We ran PBEsol on Sc4GaPS2 (P2/m) and found that its average DOS within approximately ±0.2 eV of the Fermi level is 0.311 states/eV per atom, its polycrystalline shear modulus in the Voigt-Reuss-Hill approximation is 52.95 GPa, its isotropic Young's modulus in the Voigt–Reuss–Hill (VRH) scheme is 134.0 GPa, its polycrystalline Poisson's ratio ν (Hill average) is 0.265, its polycrystalline longitudinal sound velocity is 6.472 km/s and its S-wave velocity of the polycrystalline material is 3.658 km/s.
When Mo1 N3 Y1 (P2$_{1}$/m, #11) is calculated with r2SCAN, the V/N is 15 Å3/atom.